Calculated properties

At the rigid-ion Morse (force field) level, SnSi3O8 (P2/m, #10) (Pm atomic arrangement) shows an energy relative to the P2/m order of 0.000 meV/atom.
At the DFT-LDA level, TaNbW2 (C2/m, #12) (C2/m ordering, 67% unlike pairs) (remark: doubtful: it includes the strain energy of another functional's geometry) shows an energy relative to the P2/m order of -3.188 meV/atom.
At the PET-MAD-S 1.6 (machine-learned potential) level, Hf2TiNbN4 (Imma, #74) (Imma ordering, 46% unlike pairs) shows an energy relative to the P2/m order of 0.526 meV/atom.
At the PET-OMat-S+D3(BJ) (machine-learned potential) level, Sc3InN4 (P2_1/m, #11) shows an energy relative to the P2/m order of -7.907 meV/atom.